DFT results

Ta5Se2 (I4/mmm); vdW-DF3-opt2; formation energy per atom -0.40 eV/atom
tetragonal Ba<sub>2</sub>HfO<sub>4</sub> (I4/mmm); PBE0; formation energy per atom -3.25 eV/atom
cubic SrRh<sub>4</sub>As<sub>12</sub> (Im-3); r2SCAN; formation energy per atom -0.55 eV/atom
BiCu8In4Al4Te15 (P1); HSEsol; formation energy per atom -0.39 eV/atom
hexagonal Ni<sub>5</sub>Si<sub>3</sub> (P6<sub>3</sub>/mcm); r2SCAN; formation energy per atom -0.47 eV/atom
trigonal CeCuGeH (P-3m1); HSE06; formation energy per atom -0.64 eV/atom
tetragonal Al<sub>2</sub>SiTe (I-42d); r2SCAN; formation energy per atom -0.20 eV/atom
orthorhombic LaNdTe<sub>3</sub> (Pnma); r2SCAN+rVV10; formation energy per atom -1.81 eV/atom